- Cu3Al4 (R-3m), tin-on-aluminum substitution (Sn_Al) (next to 6 Al and 6 Cu), Sn doping level: 6.25%: LDA electronic DOS in a window of about ±0.4 eV centered on the Fermi energy 0.317 states/eV per atom
- Ti2Pt3Pd3 (P63/mmc), neutral platinum vacancy (V_Pt), 48 atoms per supercell: BEEF-vdW electronic DOS in a window of about ±0.4 eV centered on the Fermi energy 0.443 states/eV per atom
- YRuZn2 (I4/mmm), neutral Zn vacancy, 32-atom cell: r²SCAN electronic DOS in a window of about ±0.4 eV centered on the Fermi energy 0.373 states/eV per atom
- CsCl-type ruthenium monosilicide, antimony-on-ruthenium substitution (Sb_Ru), 1 in every 16 substituted: SCAN electronic DOS in a window of about ±0.4 eV centered on the Fermi energy 0.239 states/eV per atom
- La2Sc4Ge3O2 (I4/mmm), selenium-on-oxygen substitution (Se_O), 1 in every 6 substituted: BEEF-vdW electronic DOS in a window of about ±0.4 eV centered on the Fermi energy 0.626 states/eV per atom
- Co2InSn2Pb (Cmmm): vdW-DF-cx electronic DOS in a window of about ±0.4 eV centered on the Fermi energy 0.793 states/eV per atom
- Ti4CoBi2 (C2/c), neutral titanium vacancy (V_Ti), 28 atoms per supercell: LDA electronic DOS in a window of about ±0.4 eV centered on the Fermi energy 1.040 states/eV per atom
- Mg4ZrNb3N8 (R-3m), lead-on-niobium substitution (Pb_Nb), 1 in every 6 substituted: HSE electronic DOS in a window of about ±0.4 eV centered on the Fermi energy 0.203 states/eV per atom
- SrAuSbSe3 (P21/m): HSE electronic DOS in a window of about ±0.4 eV centered on the Fermi energy 0.069 states/eV per atom
- TaCu3Zn2 (P4/mmm), tin-on-tantalum substitution (Sn_Ta), 1 in every 4 substituted: r²SCAN electronic DOS in a window of about ±0.4 eV centered on the Fermi energy 0.341 states/eV per atom
- ZnC (P-3m1), boron-on-carbon substitution (B_C), 1 in every 18 substituted: LDA electronic DOS in a window of about ±0.4 eV centered on the Fermi energy 0.144 states/eV per atom
- Ca2IrSn8 (P4/mmm): HISS electronic DOS in a window of about ±0.4 eV centered on the Fermi energy 0.297 states/eV per atom
- Pt3B (P2221), neutral hydrogen interstitial defect (H_i), 32 atoms per supercell: HSE electronic DOS in a window of about ±0.4 eV centered on the Fermi energy 0.323 states/eV per atom
- Ge2SiC (Pm), gallium-on-silicon substitution (Ga_Si) (next to 3 C), 1 in every 6 substituted: r2SCAN+rVV10 electronic DOS in a window of about ±0.4 eV centered on the Fermi energy 0.074 states/eV per atom
- FeCo5Ga6 (C2/m), silicon-on-gallium substitution (Si_Ga) (next to 6 Co and 2 Fe), 1 in every 12 substituted: HISS electronic DOS in a window of about ±0.4 eV centered on the Fermi energy 0.154 states/eV per atom
- 6R-calcium disilicide (R-3m), neutral hydrogen interstitial defect (H_i), 24 atoms per supercell: r²SCAN (remark: doubtful) electronic DOS in a window of about ±0.4 eV centered on the Fermi energy 0.225 states/eV per atom